{"compound": "bond scission in CH2CHCH2* yielding CH2CHCH* + H* on Si-terminated CoSi2(111) after adsorption of an additional 16.1 Si atoms nm⁻²", "system": "in-plane cell area 1.12 nm²", "method": "r²SCAN+rVV10//rev-vdW-DF2", "remark": "the same calculation in rev-vdW-DF2 missed its lab check on clean surfaces' barriers", "ETS − EIS, with the adsorbed reactant as initial state [eV]": 1.60, "ETS − E(separately adsorbed products) [eV]": 1.42}